Computed values

HSE predicts that marcasite OsN₂ has a volume of 9 Å3/atom.

M06-SX predicts that cubic Hf₄P [Pm3̄m] has a DOS within ~0.2 eV of EF of 0.477 states/eV per atom.